First-principles data

| crystal | symmetry | system | method | remark | isotropic hyperfine parameter a for ²⁷Al [MHz] | ²⁷Al anisotropic hyperfine constant b (A∥ = a + 2b) [MHz] |
|---|---|---|---|---|---|---|
| alpha-aluminum(III) oxide | R-3c | La–La complex (La_Al–La_Al), charge +1, spin 1/2, about C1 symmetry, nucleus: Al with 6 O at 1.80 to 2.01 Å, 1.96 Å from the atom with the most spin | DFT-HSE06 | the isotropic part lacks core polarization | -14.9 | 0.52 |
| w-aluminium nitride | - | vacancy–Ga complex (V_N–Ga_Al), charge 0, spin 1/2, about C1 symmetry, nucleus: Al with 3 N at 1.88 to 1.91 Å, 3.09 Å from the atom with the most spin | PBEsol on HSE06 geometries | the isotropic part lacks core polarization | 114 | 8.23 |